{"formula": "Pca2₁ HfO2 with 6.25% Sc on cation sites, compensated by vacancies on 1.56% of O sites", "case": "polar-phase (001) in-plane lattice, ε∥ = -2%, this phase in its lowest-energy epitaxial orientation, single quasirandom Hf30Sc2O63 supercell", "xc": "r2SCAN+rVV10", "average effective coordination number of Sc": 6.2, "d_mean(Sc), bond length [Å]": 2.133, "average effective coordination number of Hf": 6.7, "d_mean(Hf), bond length [Å]": 2.125, "average effective coordination number of O": 3.4, "d_mean(O), bond length [Å]": 2.125}